Compound, Symmetry, Case, Method, Remark, Result, observed
R-Nb₂O₅, "C2/m, no. 12", uniaxial [001] strain of -1%, r²SCAN, -, lowest optical phonon frequency at Γ (imaginary shown as negative) 121.6 1/cm; mean electronic dielectric constant ε∞ 4.827; directionally averaged long-wavelength refractive index 2.197, "unstrained Nb2O5 (B, C2/c): refractive index = 2.64 (at 632.8 nm)"
CaAuAs, P63mc, -, PET-MAD-S 1.6 (machine-learned potential), doubtful, lowest optical phonon frequency at Γ (imaginary shown as negative) 26.68 1/cm, -
SrSnS3, C2/m, -, r²SCAN, -, lowest optical phonon frequency at Γ (imaginary shown as negative) -51.45 1/cm, -
monoclinic SiPtO₄, "P2/m, no. 10", -, GGA-PBEsol, -, lowest optical phonon frequency at Γ (imaginary shown as negative) 102.4 1/cm, -
tetragonal Zn₂GeSiN₄, "I4̄, no. 82", -, LDA, -, lowest optical phonon frequency at Γ (imaginary shown as negative) 178.2 1/cm, -
cubic Rb₂CaMgF₆, "Fm3̄m, no. 225", at 4.5 GPa, HSE, -, lowest optical phonon frequency at Γ (imaginary shown as negative) 79.20 1/cm, -
tetragonal Li₂ZnBr₄, "P4̄2m, no. 111", -, r²SCAN, -, lowest optical phonon frequency at Γ (imaginary shown as negative) 60.38 1/cm; mean electronic dielectric constant ε∞ 2.929; directionally averaged long-wavelength refractive index 1.711; ne − no 0.007, -
tetragonal LaSc₂Ga₃, "P4/mmm, no. 123", -, vdW-DF-cx, -, lowest optical phonon frequency at Γ (imaginary shown as negative) 77.56 1/cm, -
cubic Be₄Se₃O, "P4̄3m, no. 215", uniaxial [110] strain of -1%, LDA, -, lowest optical phonon frequency at Γ (imaginary shown as negative) 145.8 1/cm; mean electronic dielectric constant ε∞ 6.183; directionally averaged long-wavelength refractive index 2.487, -
Ga5SbAs4, I-4, -, HSE, -, lowest optical phonon frequency at Γ (imaginary shown as negative) 85.36 1/cm, -
orthorhombic Sr₂Ru₄Si₃Ge, "Amm2, no. 38", -, r²SCAN, -, lowest optical phonon frequency at Γ (imaginary shown as negative) 116.7 1/cm, -
tetragonal CuInSiS₄, "I4̄, no. 82", -, PET-OMAD-S+D3(BJ) (machine-learned potential), -, "lowest optical phonon frequency at Γ (imaginary shown as negative) 84.76 1/cm; κl,avg (300 K) 6.302 W m⁻¹ K⁻¹; lattice thermal conductivity perpendicular to the c axis at 300 K 5.519 W m⁻¹ K⁻¹; κL,c(300 K) 7.869 W m⁻¹ K⁻¹; orientation-averaged phonon thermal conductivity at 300 K for isotopically pure material 6.335 W m⁻¹ K⁻¹", -
tetragonal YCuOTe, "P4/nmm, no. 129", -, LDA, -, lowest optical phonon frequency at Γ (imaginary shown as negative) 59.79 1/cm, -
Co2FeAl, Fm-3m, -0.75% uniaxial strain along [111], EAM (force field), -, lowest optical phonon frequency at Γ (imaginary shown as negative) 194.1 1/cm, -
Al4CN2O, I-42m, at 3 GPa, GGA-PBEsol, -, "lowest optical phonon frequency at Γ (imaginary shown as negative) 300.3 1/cm; κl,avg (300 K) 101.1 W m⁻¹ K⁻¹; lattice thermal conductivity perpendicular to the c axis at 300 K 102.1 W m⁻¹ K⁻¹; κL,c(300 K) 99.14 W m⁻¹ K⁻¹; orientation-averaged phonon thermal conductivity at 300 K for isotopically pure material 101.3 W m⁻¹ K⁻¹", -
rhombohedral GaN, "R3m, no. 160", at the lattice parameters of AlN, GGA-PBEsol, -, lowest optical phonon frequency at Γ (imaginary shown as negative) 84.40 1/cm; mean electronic dielectric constant ε∞ 5.572; directionally averaged long-wavelength refractive index 2.361; ne − no 0.010, "unstrained GaN (wurtzite, P63mc): electronic permittivity = 5.4, refractive index = 2.3 (300 K)"
monoclinic TaIn₂F₈, "C2/m, no. 12", -, r2SCAN+rVV10, -, lowest optical phonon frequency at Γ (imaginary shown as negative) -134.0 1/cm, -
YGe2, P6/mmm, on the lattice of YSi2, LDA, -, lowest optical phonon frequency at Γ (imaginary shown as negative) -80.04 1/cm, -
tetragonal CdSb₂, "I4₁22, no. 98", -, GGA-PBEsol, -, lowest optical phonon frequency at Γ (imaginary shown as negative) 33.04 1/cm, -
tetragonal Ga₂PSb, "I4̄2d, no. 122", -, r²SCAN, -, "lowest optical phonon frequency at Γ (imaginary shown as negative) 74.98 1/cm; κl,avg (300 K) 27.09 W m⁻¹ K⁻¹; lattice thermal conductivity perpendicular to the c axis at 300 K 27.86 W m⁻¹ K⁻¹; κL,c(300 K) 25.57 W m⁻¹ K⁻¹; orientation-averaged phonon thermal conductivity at 300 K for isotopically pure material 28.21 W m⁻¹ K⁻¹", -
rhombohedral NiF₃, "R3̄c, no. 167", at the lattice parameters of PdF₃, GGA-PBEsol, -, lowest optical phonon frequency at Γ (imaginary shown as negative) -724.7 1/cm, -
monoclinic Nb₄Pt, "C2/m, no. 12", -, GGA-PBEsol, -, lowest optical phonon frequency at Γ (imaginary shown as negative) 75.15 1/cm, -
orthorhombic La₄PtIn₃, "Pmm2, no. 25", -, r²SCAN, -, lowest optical phonon frequency at Γ (imaginary shown as negative) -26.90 1/cm, -
trigonal Ga₅B₃N₆As₂, "P3m1, no. 156", -, MACE-MPA-0 (machine-learned potential), -, lowest optical phonon frequency at Γ (imaginary shown as negative) 27.88 1/cm, -